DFT results

1. ZrCuSn intermetallic in P6_3/mmc, hexagonal: r2SCAN energy of formation -0.41 eV/atom
2. Tl3Y2PuTe6 (thallium yttrium plutonium telluride) in C2/m, monoclinic: r2SCAN+rVV10 energy of formation -1.18 eV/atom
3. SrRhIrGe2 in I-4m2: r2SCAN energy of formation -0.79 eV/atom
4. CaSc2Ga4 intermetallic in Immm, orthorhombic: r2SCAN energy of formation -0.60 eV/atom
5. C26H18Br2Cl2CuN4O6S2 in P-1, triclinic: r2SCAN+rVV10 energy of formation -0.13 eV/atom
6. Ba12MgAg6 in Im-3: r2SCAN energy of formation -0.17 eV/atom
7. Na3MnNp2Te6 in C2/m: r2SCAN+rVV10 energy of formation -1.11 eV/atom
8. MnPd3Al in Cmcm: r2SCAN energy of formation -0.65 eV/atom
9. Mg8Pd2Zn in Cm: r2SCAN energy of formation -0.30 eV/atom
10. Sr2CuO2F2 in I4/mmm, tetragonal: r2SCAN energy of formation -2.90 eV/atom
11. Ti3CSe in Cmcm, orthorhombic: r2SCAN energy of formation -1.02 eV/atom
12. Hf2TiZn6 intermetallic in P6/mmm, hexagonal: r2SCAN energy of formation -0.25 eV/atom